Computed values

We ran GGA-PBEsol on Ta interface diffusion at the Rh(111) ∥ α-quartz SiO2(0001) CSL interface (O-terminated) (lattices matched 13:4 by surface cells, in-plane rotation 13.9°, SiO2 lattice strained to fit by -1.5% and -1.5%) (remark: the same calculation in r2SCAN missed its lab check; an idealized interface) and found that its Em(Ta_Rh–V_Rh) along [-101] is 2.81 eV and its Em(Ta_Rh–V_Rh) along [1-21] is 2.81 eV.